First-principles data

Compound	Space group	Case	Theory	High-frequency dielectric constant ε∞ in the independent-particle approximation
LiGaSe2	Pna21	gap: HSE06, wavelength: 589, thickness: 500	r²SCAN+rVV10 with independent particles and HSE06's gap	5.40
ordered GeSe₀.₅S₀.₅	Pmn2₁	gap: HSE06, wavelength: 589, thickness: 500	r²SCAN+rVV10 with independent particles and HSE06's gap	11.43
RbAuCl₃	I4/mmm	gap: HSE06, wavelength: 589, thickness: 500	r²SCAN+rVV10 with independent particles and HSE06's gap	11.35
K₃Au(N₃)₂	P3̄m1	gap: HSE06, wavelength: 589, thickness: 500	r²SCAN+rVV10 with independent particles and HSE06's gap	3.50